Calculated properties

With r2SCAN+rVV10, we obtain for a surface Mo atom (bonded to 10 Mo, and to N of the adsorbate; 0.1 Å above the adsorbate-free surface's top heavy atom) beside intact adsorbed BuNH2 on bare Mo(110) (coverage 0.89 per nm²) a shortest Mo–Mo bond length of 2.73 Å, a maximum Mo–Mo bond length of 3.17 Å and a Mo–N bond length to the adsorbate of 2.31 Å.